Simulation summary

B1 NaCl by optB88-vdW -> longitudinal velocity of sound 4.76 km/s, transverse speed of sound 2.77 km/s, Debye temperature (Θ$_D$) 323 K; vs experimental value: longitudinal speed of sound 4.5 km/s (halite, isotropic polycrystalline average), transverse speed of sound 2.612 km/s (rock salt, 300 K, Hill average of measured single-crystal constants, ultrasonic pulse), Debye temperature 322 K (from elastic constants at 0 K)
wurtzite ZnO by r2SCAN0 -> formation enthalpy -1.71 eV/atom; vs experimental value: formation enthalpy -1.803 eV/atom (powder, 298 K, inactive, BET 0.5 m2/g)